Calculated properties

formula  system  method  remark  smallest-magnitude principal Os-189 HFCC [MHz]  ¹⁸⁹Os A-tensor principal component (middle by magnitude) [MHz]  largest-magnitude principal value of A(¹⁸⁹Os) [MHz]
4H-carborundum  Os incorporated on the Si sublattice (Os_Si), 4H polytype, charge -1, spin 1/2, on the hexagonal site of Si, about Cs symmetry, nucleus: Os with 4 C at 2.00 to 2.06 Å, part of the defect and with the most spin  HSE06  transition-metal guests' couplings missed their lab check; much of the isotropic part may be the PAW potential's error; the PAW potential made test molecules' isotropic parts too large; the orbital term is left out, and may be large; the isotropic part lacks core polarization; in a test radical the isotropic part was over 25% off the all-electron value  92.2  -141  -168